Sn5STe4 in Imm2, 4 GPa by HSE12s → theoretical E_g 0.00 eV
NbW2Mo3Co7 in R3m by v2-sregTM → theoretical E_g 0.00 eV
ZnSiP2 in Aem2, constrained to the ZnGeP2 lattice by B1WC → theoretical E_g 1.04 eV; vs experiment: unstrained ZnSiP2 (chalcopyrite, I-42d): band gap = 2.07 eV (298 K, pseudodirect, possibly indirect)
C6H10Cl4N4Sn in P-1 by HSE06+D3(BJ) → theoretical E_g 2.47 eV
chalcopyrite AgAlTe2, (100) biaxial strain, ε = -3% by HSE06 → theoretical E_g 2.14 eV; vs experiment: unstrained AgAlTe2 (chalcopyrite, I-42d): band gap = 2.27 eV (300 K)
SrPbSi in Pnma by HSEsol → theoretical E_g 0.00 eV
FeN3O3Br in P6_3mc by HSE06+D3 → theoretical E_g 2.50 eV
Sn4CGe3 in P3m1, shear strain of +1.8% between the [0001] and [1-100] directions by r2SCAN → theoretical E_g 0.00 eV
BaPtSn in P2_13 by PBEsol → theoretical E_g 0.00 eV
Mo2SSe3 in P-1 by LDA → theoretical E_g 0.00 eV
Nb3Pt2 in P6_3/mmc, constrained to the Mo3Pt2 lattice by HSE06 → theoretical E_g 0.00 eV
BeSe in P63/mmc, at 2 GPa by HISS → theoretical E_g 1.31 eV; vs experiment: BeSe (adamantine, F-43m) at ambient pressure: band gap = 4.3 eV (300 K)
CdSnZn2Te4 in I-4, +0.75% biaxial strain in the (001) plane by CAM-B3LYP → theoretical E_g 3.09 eV
MoWIr4In2 in P4/mmm by HSE06 → theoretical E_g 0.00 eV
CsKAs3 in Fmmm by r2SCAN → theoretical E_g 0.48 eV
PbSnS2 in Amm2, (001) biaxial strain, ε = +1% by HISS → theoretical E_g 1.42 eV; vs experiment: unstrained PbSnS2 (Pnma): optical gap = 1.05 eV